DFT results

amorphous phase of In-Ga-Zn-O with 4:2:3 cation stoichiometry, In atom (bonded to 6 O; 3.99 Å from the defect) at interstitial H (charge -1; as H on metal; nearest metals In at 1.8 Å, Zn at 2.3 Å, In at 2.8 Å, Zn at 3.0 Å and Zn at 3.1 Å); LAK on r2SCAN geometries (remark: such values missed their lab check, which had only other elements; a learned potential made the glass; usually not the lowest form at this charge); ¹¹⁵In quadrupolar coupling constant C_Q -126 MHz
fluorinated monoclinic HfO2(001), with 7.6 bridging F per nm², after adsorbing 0.9 HF per nm², cell area 1.05 nm²; r2SCAN+rVV10 (remark: the starting surface has a lower form); average Bader charge, before surface modification, on surface Hf atoms that receive 1 added F 2.72 e; mean Bader charge of surface Hf bonded to 1 added F, after modification 2.81 e; initial average length of the back bonds to fluorine and oxygen left intact by the modification, for surface hafnium that binds 1 of the introduced fluorine atoms 2.071 Å; bond distance averaged over the intact back bonds from surface Hf carrying 1 added F to its F and O neighbors, after modification 2.151 Å
SiC in #186, (0001) cleavage through a layer of interstitial H, polytype 4H, H areal density 24.4 atoms/nm² (2 per primitive in-plane cell), uncharged cell, interlayer spacing 1.89 Å at the cut, Si and C terminations on opposite sides; DFT-r2SCAN (remark: not checked against measurements; the guests by themselves already part the crystal); theoretical cohesive strength for rigid-block separation 0.35 GPa; peak traction change Δσ_max/σ_max,0 relative to the pure crystal -99.4 %
thermal ALD of Ru on Ru(0001) from Ru(C6H6)(chd), then HCOOH, doses: 10 Pa for 2 s then 100 Pa for 10 s, with 5 s purges, chd: 1,3-cyclohexadiene; a mean-field microkinetic model on optB88-vdW//rev-vdW-DF2 (worse than guessing on published processes) (remark: this model missed its lab check; the model has no sink for the precursor's carbon, so any that stays limits growth; no growth of Ru, with solid C favoured; that may be false, as this functional puts deposition too far uphill); net Ru deposition per ALD cycle at 200 °C 0.00 atoms/nm²; net Ru deposition per ALD cycle at 300 °C 0.040 atoms/nm²
non-crystalline In-Ga oxide of metal composition In:Ga = 1:1, 12 O atoms (those within 4 Å of the defect) at interstitial H (charge -1; as H on metal; nearest metals In at 1.7 Å, In at 2.0 Å, Ga at 3.2 Å, Ga at 3.5 Å and In at 3.5 Å); DFT-r2SCAN (remark: not checked against measurements; a learned potential made the glass; usually not the lowest form at this charge; includes a lasting rearrangement of the glass; without the cell's charged background, about 0.2 eV higher per unit of positive charge); mean O 1s ΔBE (initial state, same atoms, defective minus defect-free) 0.02 eV
gas-phase reaction [Ba(OtBu)2]2 → 2 Ba(OtBu)2; a collision-limit estimate on ωB97M(2)//PBE0-D3(BJ) (remark: not checked against measurements); log10(k∞,max/s⁻¹) at 200 °C -2.8; log10(k∞,max/s⁻¹) at 300 °C 1.6; log10(k∞,max/s⁻¹) at 400 °C 4.7
substitutional nitrogen impurity (N_O) in an amorphous oxide of In and Zn in the atomic ratio 1:5, E_F = E_C, relative to ½N2 and ½O2, O site with Zn neighbors at 1.96, 1.99, 2.01 and 2.09 Å in the pristine host; DD-PBE0 (remark: a learned potential made the glass; not checked against measurements, and a related check on crystals missed; one site in one model); defect formation energy, q = +1 5.29 eV; defect formation energy, q = -1 3.59 eV
the transition state of the gas-phase reaction Hf(MeCp)2(CH3)2 + B(OH)(OSiH3)2 → Hf(OB(OSiH3)2)(MeCp)2(CH3) + CH4, singlet path; second reactant: a molecular model of boron's hydroxyl; surface modeled: silica; ωB97X-D3(BJ); length of the developing hydrogen–carbon bond 1.50 Å; Mayer bond order of the forming H-C bond 0.38
hydrolysis of SiF3–OSiH3 (a cluster mimicking SiO2) at the Si–O bond promoted by HF(aq), 3 added explicit waters, c(etchant) = 1 mol/L, along the associative path; DLPNO-CCSD(T)/CBS//B3LYP-D4 plus ωB97M-V/SMD solvation (remark: this method missed its lab check); activation free energy at 25 °C (largest rise from the reactants or any earlier minimum, on or off the pathway) 56.1 kJ mol⁻¹; log10 of the Eyring rate constant per bond (s⁻¹) at 25 °C and 1 M etchant 3.0
amorphous InGaZnO4 of low density (4.75 g/cm³), O atom (bonded to 1 In, 1 Ga and 2 Zn; 2.98 Å from the defect) at an O vacancy holding one H (charge -1; as H on metal; the missing O was bonded to 2 In and 1 Zn; nearest metals In at 1.4 Å, In at 2.4 Å, Zn at 2.6 Å, Ga at 3.1 Å and In at 3.7 Å); LAK on r2SCAN geometries (remark: such values missed their lab check; a learned potential made the glass; metals trap two of the electrons, and in HSE06 such forms are almost never as stable as charge +1); oxygen-17 quadrupolar coupling C_Q 2.22 MHz
gaseous di-sec-butylamine (HNsBu2), C atom (bonded to 2 H and 2 C; one of 2 alike), gas phase, single molecule; r2SCAN on r2SCAN+rVV10 geometries; Bader charge on C in the ground state 0.06 e; QTAIM charge of C in the presence of the core hole, including the hole's charge -1.08 e; CLS_max − CLS_min for C 1s over like atoms (initial state) 0.17 eV
electron-impact ion-pair formation from gas-phase MoCl3Br giving MoCl2Br⁺ and Cl⁻; B2GP-PLYP-D3(BJ)//ωB97X-D3(BJ) (remark: not checked against measurements); thermochemical threshold at 0 K 8.73 eV
HfO2/SiO2 on a (001)-oriented silicon substrate, Si atom (bonded to 1 H at 1.59 Å and 3 Si at 2.33 to 2.34 Å; bonded to the added H; 7.0 Å into the Si from the Si/SiO2 interface at the channel's upper face) at interstitial H (charge +1; 7.8 Å into the Si from the Si/SiO2 interface at the channel's lower face) in a stack; HSE06 ΔSCF (remark: atoms' shifts narrowly missed their lab check; one small model of the interface; the frozen core made Si's shifts 12% too large in test molecules); Si 2p binding energy shift with respect to the same atom without the defect 1.05 eV
bare W(110) substrate, ordered monolayer of the alcohol C4H10O (R-OH → RO* + ½ H2, R = butyl), 4.72 × 10¹⁴ molecules/cm², 1 per cell; r2SCAN+rVV10 on rev-vdW-DF2 geometries (remark: this kind of calculation missed its lab check; such changes were mostly too negative); work function shift ΔΦ on coating -2.58 eV
an isolated pair of neutral Al and La atoms, lowest electronic state found, relative to the separate atoms; scalar-relativistic r2SCAN (remark: not checked against measurements); pair interaction energy at an interatomic distance of 0.6 Å 777.3 eV; pair interaction energy at an interatomic distance of 0.7 Å 468.0 eV; pair interaction energy at an interatomic distance of 0.8 Å 291.8 eV
AlSb in F-43m, antiphase boundary on (110), after sliding sideways from the ideal structure, with 2×10²⁰ free electrons per cm³; DFT-r2SCAN; excess volume per unit fault area, ΔV/A 0.077 Å
substitutional Ge at the Ru site 0.2 Å below the Ru/Si-terminated (110) surface of CsCl-type RuSi; RPBE on rescaled rev-vdW-DF2 geometries (remark: the same calculation in rev-vdW-DF2 missed its lab check on pure metals); Ge-for-Ru substitution energy vs. solid germanium and ruthenium 1.65 eV; segregation energy relative to the equivalent site 4.2 Å below the surface (negative if this site is favored) -2.38 eV
clean molybdenum (110) surface, reaction Mo(MeCp)(CO)2(NO) → O* + C8H7MoNO2* (Mo(MeCp)(CO)2(NO) = dicarbonyl(methylcyclopentadienyl)(nitrosyl)molybdenum) at a full inhibitor layer of acetic acid (bound by AcOH → C2H3O* + O* + ½ H2; 3.9 per nm²), less one molecule per cell,, supercell area of 1.54 nm²; optB88-vdW//r2SCAN+rVV10 (remark: not checked against measurements); ΔE, separated reactants → adsorbed products -5.59 eV
layered hexagonal (held flat) AlN with In on 8.33% of the cation sites, clamped to the wurtzite phase's (0001) plane at 0% biaxial strain, one quasi-random Al44In4N48 cell; r2SCAN+rVV10; average Bader charge per Al atom 2.52 e; average Bader charge per In atom 1.64 e; average Bader charge per N atom -2.45 e
third intermediate in the aqueous cleavage of the Si-O bond of SiF2-O in the ring SiF2O(SiH2O)3 (a cluster model of SiO2) by HF, 3 further explicit waters, etchant at 1 mol/L, associative path; at this point: adduct; ωB97M-V/SMD//B3LYP-D4; Wiberg bond index (WBI) for the Si-O bond to the departing group 0.60; IAO charge on the central Si atom 1.95 e; IAO atomic charge on the departing O atom -1.04 e
Mo2N in I41/amd, Mn migration by the vacancy mechanism, on Mo's site, paired with a vacancy of Mo; RPBE on r2SCAN geometries (remark: not checked against measurements; the host's order may not be its lowest; the perfect host can distort, which makes this less sure; the ideal crystal is unstable in this method; a lower path may be missing; activation energies built on it missed their lab check); energy barrier for migration parallel to [100] 2.36 eV; upper-bound activation energy for migration in three dimensions 2.49 eV; maximum saddle-point energy of the dopant-moving jumps, with the lowest dopant–vacancy pair as zero 0.59 eV
beta-MoB in Cmcm, r2SCAN structure, axes c < a < b; DFT-PBEsol; areal ballistic conductance for transport normal to the (111) plane 1.06 ×10¹⁵ S/m²
tetragonal (P42/nmc) ZrO2 with La on 6.25% of the cation sites, Ti on 3.12% of the cation sites and compensating vacancies on 1.56% of the O sites, stress-free, one quasi-random Zr29La2TiO63 cell; DFT (LDA) (remark: not checked against measurements); shortest cell edge in the pseudocubic setting 5.072 Å; middle pseudocubic lattice parameter 5.073 Å; largest of the three pseudocubic cell lengths 5.123 Å
gas-phase fragmentation of the rearranged MoH2F2⁺ cation to MoHF2⁺ and atomic hydrogen; ωB97M-V//ωB97X-D3(BJ) (remark: not checked against measurements); dissociation energy at 0 K 2.73 eV